First-principles data

Formula, Symmetry, Functional, Result
Mg3Au5, P4/mmm, DFT-r2SCAN, 5d-projected electron count per Au site in the occupied bands 9.8; centre of gravity of the occupied Au 5d states with respect to the Fermi energy -4.71 eV
Sr2La4Sn3O2, I4/mmm, DFT-r2SCAN, 5p-projected electron count per Sn site in the occupied bands 3.4; centre of gravity of the occupied Sn 5p states with respect to the Fermi energy -1.15 eV; 2p-projected electron count per O site in the occupied bands 4.8; centre of gravity of the occupied O 2p states with respect to the Fermi energy -4.40 eV
Y2Pd2Cu3, C2/m, DFT-r2SCAN, 4d-projected electron count per Y site in the occupied bands 2.1; centre of gravity of the occupied Y 4d states with respect to the Fermi energy -2.64 eV; 4d-projected electron count per Pd site in the occupied bands 9.4; centre of gravity of the occupied Pd 4d states with respect to the Fermi energy -3.50 eV; 3d-projected electron count per Cu site in the occupied bands 9.7; centre of gravity of the occupied Cu 3d states with respect to the Fermi energy -2.96 eV
Ba2Pd4Zn3Ga, P-4m2, DFT-r2SCAN, 4s-projected electron count per Ga site in the occupied bands 1.5; centre of gravity of the occupied Ga 4s states with respect to the Fermi energy -6.11 eV; 4p-projected electron count per Ga site in the occupied bands 2.4; centre of gravity of the occupied Ga 4p states with respect to the Fermi energy -2.78 eV